formula & space group & case & theory & remark & result \\
\hline
Hf$_3$Ni$_2$Pd & P4/mmm & - & MACE-MPA-0 (machine-learned potential) & - & single-crystal elastic constant C44 41.59 GPa; Voigt-Reuss-Hill Poisson ratio ν$_{VRH}$ 0.380; v$_L$ (polycrystal) 3.885 km s⁻¹; transverse sound velocity v$_t$ of the polycrystalline aggregate 1.708 km s⁻¹; Debye temperature derived from elastic moduli 223.7 K \\
CO$_2$ & Pa$\bar{3}$ & pressurized to 1 GPa & HSE06+D3 & - & calculated direct band gap 8.684 eV \\
CuNiPd$_2$Sn$_2$ & Immm & - & PET-OMat-S (machine-learned potential) & - & lowest zone-center optical phonon frequency (negative if imaginary) 60.88 cm-1 \\
Na$_{2}$CoSnSe$_{4}$ & I$\bar{4}$ & - & MACE-MPA-0 (machine-learned potential) & doubtful: it relaxed to a cell whose proportions differ from the given one's by over 8% & V/N 28.6 Å³/atom \\